Calculated properties

[r2SCAN+rVV10 with HSE06 band edges] Y2O3(110) (Ia-3) with a CdP2(100) (Pna21) overlayer: VBM of CdP2 relative to Y2O3 = 2.42 eV, CBM of CdP2 relative to Y2O3 = -1.14 eV
[r2SCAN+rVV10] Hf(0001) deposited on Nb2C(01−11) (anti-CdI2 type): interfacial distance = 2.28 Å
[r2SCAN with HSE06 band edges] interface between Ta5Si3 and c-BN(110) (remark: this method failed its lab check): n-SBH = 3.00 eV, p-SBH = 2.78 eV
[r²SCAN] interface between TaC and GaN(10-10): interfacial energy = 1.63 J/m²
[r²SCAN] ScIr on Si(110): interfacial energy = 0.52 J/m²
[r2SCAN+rVV10] BAs(110) (F-43m)/CdS(110) (F-43m): interface separation energy = 0.85 J/m², shortest film–substrate distance = 1.92 Å, interface dipole = 0.50 eV
[r2SCAN+rVV10] Pb(111) (Fm-3m)/RbLuO2(0001) (R-3m): shortest film–substrate distance = 4.09 Å, interface dipole = 2.45 eV
[r2SCAN+rVV10] MnS(100) (Fm-3m)/Sr3GeO(010) (Pnma): shortest film–substrate distance = 1.94 Å, interface dipole = 1.28 eV